First-principles data

ordered AlSb0.75As0.25 (space group P-43m), Ba_{Al}, an ordered alloy by r2SCAN+rVV10 -> distance from the Ba atom to its nearest neighbour, As (charge +1) 2.96 Å, displacement of the Ba atom from the lattice site (charge +1) 1.04 Å, distance from the Ba atom to its nearest neighbour, As (charge 0) 2.99 Å, displacement of the Ba atom from the lattice site (charge 0) 0.99 Å, distance from the Ba atom to its nearest neighbour, As (charge -1) 3.07 Å, displacement of the Ba atom from the lattice site (charge -1) 0.90 Å